DFT results

crystal & symmetry & case & method & remark & result \\
\hline
La4IrSe2S & P2/m, monoclinic & - & r2SCAN+rVV10 & - & EFG Vzz (Ir) -45.4 ×10²¹ V/m²; asymmetry parameter of the electric field gradient at Ir 0.16; absolute value of eQV_zz/h at the iridium nucleus 895 MHz; position of the highest-frequency peak in the iridium NQR spectrum 449 MHz \\
I-42d MgSiAs2(001) on P-4m2 AlInAs2(001) [zincblende (100)], fit 2 & - & - & HSE06 hybrid DFT & not checked against measurements & band offset VBM(MgSiAs2) − VBM(AlInAs2) -0.18 eV; band offset CBM(MgSiAs2) − CBM(AlInAs2) 0.16 eV \\
NiPt5Bi & P4/mmm & - & r2SCAN meta-GGA & - & total DOS at the Fermi energy calculated with SOC 0.68 per eV per atom \\
VRhIr & Cmcm & - & r2SCAN meta-GGA & - & asymmetry parameter of the electric field gradient at Rh 0.30 \\
EuMg(CO3)2 & R-3, rhombohedral & - & r2SCAN+U & - & TC 0.63 K; TMF 0.90 K; asymptotic Curie temperature 0.90 K; spin wave (SW) bandwidth WSW 0.096 meV; quadratic spin-wave dispersion coefficient 0.24 meV Å²; exchange stiffness 0.01 pJ/m \\
LaTiSbO6 & P312 & holes & HSE06+SOC & The holes are so heavy that they may hop rather than move in bands, which the calculation assumes & Seebeck coefficient (1e+18 cm⁻³ doping, 900 K) 900 μV K⁻¹; Seebeck coefficient (1e+19 cm⁻³ doping, 900 K) 702 μV K⁻¹; Seebeck coefficient (1e+20 cm⁻³ doping, 900 K) 504 μV K⁻¹; Seebeck coefficient (1e+21 cm⁻³ doping, 900 K) 306 μV K⁻¹ \\
CsHg2AuCl8 & P-1, triclinic & - & r2SCAN+rVV10 & - & absolute value of eQV_zz/h at the mercury nucleus 490 MHz; position of the highest-frequency peak in the mercury NQR spectrum 246 MHz; EFG Vzz (Au) -7.56 ×10²¹ V/m²; asymmetry parameter of the electric field gradient at Au 0.15; absolute value of eQV_zz/h at the gold nucleus 100 MHz; position of the highest-frequency peak in the gold NQR spectrum 50.2 MHz \\
RbGdW2O8 & C2/c, monoclinic & - & r2SCAN+SOC & - & orbital moment per Gd atom for M ∥ [0.90 0 1] 0.015 Bohr magnetons; Gd orbital magnetic moment (spin quantization axis along b) 0.013 Bohr magnetons \\
IrTaO4 & I4_1md, tetragonal & - & r2SCAN+SOC & The undoped crystal's own electrons and holes change the coefficient by 10 μV/K or more up to 10¹⁸ per cm³ at 900 K, and the second set's often at heavier doping and lower temperature too. Those values hang on the gap, and on giving electrons and holes the same relaxation time. r2SCAN usually makes a gap too narrow. HSE06 gives these bands a gap of 2.34 eV & intrinsic thermopower at 600 K -49 μV K⁻¹ \\
Mg14CoSb & P-6m2, hexagonal & Sb-121 Moessbauer spectrometry & r2SCAN meta-GGA & - & Sb quadrupole interaction eQV_zz -3.00 mm/s; EFG Vzz (Sb) 6.85 ×10²¹ V/m²; asymmetry parameter of the electric field gradient at Sb 0.01 \\
Dy3FeGaS7 & P63 & - & r2SCAN shifted to the HSE06 gap & 4f levels left out & computed onset energy in excess of the band gap Eg 0.37 eV; direct absorption onset at α = 10 μm⁻¹ 3.59 eV; direct absorption coefficient at 589 nm 0.00 per μm; limiting efficiency of a 0.5-micrometre-thick solar cell based on the direct absorption spectrum 3.8 % \\
Sr2Pt6GaB & R-3m, rhombohedral & - & r2SCAN meta-GGA & - & EFG Vzz (Pt) -21.0 ×10²¹ V/m²; asymmetry parameter of the electric field gradient at Pt 0.03 \\
Ni12PtGe3 & P4/mmm, tetragonal & - & r2SCAN+SOC & - & E_MCA -1.0 meV per magnetic atom \\
yttrium iron garnet (Y3Fe5O12) & - & - & r2SCAN meta-GGA & - & spin wave (SW) bandwidth WSW 125 meV \\
Ca5Si2Sb & I4/mcm, tetragonal & - & r2SCAN meta-GGA & - & ΔHf -0.81 eV per atom \\
manganite (MnO(OH)) & - & - & r2SCAN+U & - & H a-axis RMS displacement at 298 K 0.123 Å; root-mean-square displacement of hydrogen atoms along b at 298 K 0.132 Å; rms displacement of H along c at 298 K 0.120 Å \\